First-principles data

## CsScH2As2O8 (P2_1/c, monoclinic)
r2SCAN meta-GGA results
hole mass (at 2° from the normal to the bc plane): 2.4 m_e
hole mass (at 2° from c): 11 m_e
hole mass (along b): 16 m_e

## V4WCr5 intermetallic (P4/mmm, tetragonal)
r2SCAN meta-GGA results
electrons per atom (filled shells, V 3d): 3.9
band centre from the Fermi level (filled shells, V 3d): -1.56 eV
electrons per atom (filled shells, W 5d): 4.9
band centre from the Fermi level (filled shells, W 5d): -2.82 eV
electrons per atom (filled shells, Cr 3d): 5.2
band centre from the Fermi level (filled shells, Cr 3d): -1.67 eV

## potassium hydrogen sulfide (KSH) (P2_1/m, monoclinic)
r2SCAN meta-GGA results
bulk over shear modulus: 2.15
longitudinal sound speed: 3.88 km/s
transverse sound speed: 2.08 km/s
mean sound speed: 2.32 km/s
Debye temperature: 243 K
minimum lattice thermal conductivity: 0.55 W/(m K)

## NaAg2PS4 (I-42m)
HSE06 hybrid DFT results
calculated band gap: 2.7 eV

## CsBiCuF6 (P1)
r2SCAN meta-GGA results
energy of formation: -2.4 eV per atom

## Zr3Co2 intermetallic (Immm, orthorhombic)
r2SCAN meta-GGA results
electrons per atom (filled shells, Zr 4d): 3.1
band centre from the Fermi level (filled shells, Zr 4d): -1.98 eV
electrons per atom (filled shells, Co 3d): 7.9
band centre from the Fermi level (filled shells, Co 3d): -1.95 eV

## orthorhombic Ni3Sb
r2SCAN meta-GGA results
unscreened plasma energy of free electrons: 5.06 eV
least unscreened plasma energy over polarisations: 4.26 eV
lowest plasmon: 19.02 eV
plasmonic quality −ε1/ε2 at 633 nm: 0.35
sunlight absorbed by an opaque piece: 42 %
daylight through a 10 nm film: 37 %

## BaLa2MnSe5 (barium lanthanum manganese selenide) (I4/mcm, tetragonal)
r²SCAN+rVV10 results
mean Bader basin volume (Ba): 27.8 Å³
mean Bader basin volume (La): 21.3 Å³
mean Bader basin volume (Mn): 13.8 Å³
mean Bader basin volume (Se): 32.4 Å³